crystal & symmetry & functional & n∞ & high-frequency dielectric constant ε∞ & n at 589 nm & static electronic birefringence & Δn at 589 nm & Abbe number \\
\hline
BaCoTeO5 & No. 15 & r²SCAN+U shifted to the HSE06 gap & 1.92 & 3.68 & 1.97 & 0.063 & 0.071 & 24 \\